Computed values

compound	symmetry	theory	DOS near E_F (about ±0.4 eV) [states/eV per atom]
Ga2Sr	I4_1/amd	DFT-r2SCAN	0.515